First-principles data

- trigonal In3AlGa2N6 (P31m): HSEsol (remark: doubtful: it includes the strain energy of another functional's geometry) mixing energy relative to InGaN2 and InAlN2 in the P3m1 structure -1.044 meV/atom
- trigonal In2AlGaN4 (P3m1): PBE+D3(BJ) (remark: doubtful: it includes the strain energy of another functional's geometry) mixing energy relative to InGaN2 and InAlN2 in the P3m1 structure 2.569 meV/atom